With DFT-LDA, we obtain for a slab cut parallel to the (11-20) plane of Hg1 I2 Mg1 (~8 Å thick, indexed on the ordered crystal's axes, outermost I replaced by Br) an ionisation energy of 5.30 eV. With DFT (PBEsol), we obtain for a neutral Ga vacancy (site 5 of 5) in In3Ga5As8 in Pm (32-atom cell, from the pure elements) (remark: doubtful) a formation energy E_f of 2.94 eV. Calculations on the Hg3 Se1 Te2 (1 0 0) surface in I-4m2 (4.5 Å thick film) with HSE03 yield a calculated min. direct gap of 1.559 eV. Calculations on the Cr1 Mo1 Nb6 (1 0 0) surface in I4/mmm (9.0 Å thick film) with DFT (PBEsol) yield an average nearest-neighbor distance of 2.647 Å, a slab thickness between the outermost nuclei of 6.713 Å and a smallest interatomic separation of 2.527 Å. Measurements on undoped SiO2 (quartz, P3121) find a band gap of 9.0 eV (approximate). Calculations on a substitutional Bi impurity at the Si site (site 2 of 2) in coesite (silica) (1/8 substitution) with HSE12s yield a calculated widest DOS gap near the Fermi level EF of 4.056 eV, a calculated highest occupied to lowest unoccupied eigenvalue gap of 1.787 eV, a total spin magnetic moment of the cell of 1 Bohr magnetons and a maximum local spin moment of 0.268 Bohr magnetons. With DFT (PBEsol), we obtain for the Ba1 Bi1 In3 (1 0 0) surface in I4mm (4.9 Å thick film) a calculated electronic band gap of 0.00 eV. With HSE06 hybrid DFT, we obtain for a substitutional P impurity at the Te site in Cd8 S5 Se1 Te2 in Pmm2 (1/4 substitution) a calculated highest occupied to lowest unoccupied eigenvalue gap of 0.000 eV and a maximum local spin moment of 0.374 Bohr magnetons. With r²SCAN+SOC, we obtain for Al1 Au1 Cu1 In1 Te4 in I-4 an E_f of -0.34 eV atom⁻¹. With HSE06 hybrid DFT, we obtain for a neutral Sb-site vacancy (site 1 of 2) in As4 Ga7 P1 Sb2 in C2 (28-site supercell) a calculated widest DOS gap near the Fermi level EF of 0.389 eV and a calculated highest occupied to lowest unoccupied eigenvalue gap of 0.000 eV. With MACE-MPA-0 (machine-learned potential), we obtain for BaZn2Al in R3m (remark: without LO-TO splitting) a highest Γ-point phonon frequency of 226 cm⁻¹. With r2SCAN meta-GGA, we obtain for a substitutional As impurity at the Ti site in LiNbO3-type magnesium titanate (1/8 substitution) an a of 5.069 Å, a cell parameter along the c axis of 13.80 Å, an average nearest-neighbor distance at the 3-coordinate dopant site of 1.794 Å and a lattice volume change on a per-atom basis of 0.597 %. With PBEsol+D3(BJ), we obtain for the (110) surface of Li2SiO3 in Cmc21 (9.3 Å film) an ionisation energy of 5.65 eV. With r²SCAN+rVV10+SOC, we obtain for a neutral Se-on-Te antisite in a sheet of In2SSeTe (35-atom cell, from the pure elements) (remark: doubtful: it includes the strain energy of another functional's geometry) a formation energy E_f of -0.69 eV. Calculations on neutral interstitial Li in Ta2O5 (tantalum pentoxide) in Cmmm (28 atoms per supercell, pure elements as reference) with DFT (PBEsol) yield a formation energy E_f of -1.42 eV. With HSE12, we obtain for a substitutional I impurity at the Te site in Al2 Se2 Te1 in I41md (1/8 substitution) a calculated widest DOS gap near the Fermi level EF of 2.029 eV, a calculated highest occupied to lowest unoccupied eigenvalue gap of 1.098 eV, a total spin magnetic moment of the cell of 1 Bohr magnetons and a maximum local spin moment of 0.121 Bohr magnetons. With PET-OMat-S (machine-learned potential), we obtain for the Al3 Ga2 Ir1 Sc3 (10-10) surface in P-62m (17.2 Å thick film) a surface energy σ of 1.45 J/m2. With MACE-MPA-0 (machine-learned potential), we obtain for Al3 Rb2 in I4/mmm an E_f of 0.09 eV atom⁻¹. With r2SCAN meta-GGA, we obtain for Hg substituting for Ga (8-fold site) in Zr5Ga4 in P63/mcm (1 in 16) an energy of substitution of 1.21 eV. With DFT (PBEsol), we obtain for a substitutional Fe impurity at the Co site (8-fold site) in Co4 Ga3 Ge1 in P4/mmm (1/16 substitution) an energy of substitution of 0.22 eV. Calculations on a substitutional Sb impurity at the Ge site (6-fold site) in Al6 Ge5 in R-3c (1/30 substitution) with PBEsol+D3(BJ) (remark: doubtful: it includes the strain energy of another functional's geometry) yield an energy of substitution of 0.62 eV. Calculations on a neutral Cu-site vacancy in Cu1 In1 Sc1 in P63/mmc (36-site supercell) with HSE06 hybrid DFT yield a DOS near EF (about ±0.4 eV) of 0.508 states/eV per atom. Calculations on a substitutional Hg impurity at the Ga site (site 1 of 3) in Ca4 Ga3 Mg1 in P4/mmm (1/12 substitution) with DFT-LDA yield a DOS near EF (about ±0.4 eV) of 0.510 states/eV per atom. Calculations on Ca1 Ge3 O9 Sn1 in C2 with r2SCAN meta-GGA yield an E_f of -2.09 eV atom⁻¹. With DFT-LDA, we obtain for a (110) film of MgScRhPd (about 11 Å thick) a DOS near EF (about ±0.2 eV) of 0.514 states/eV per atom.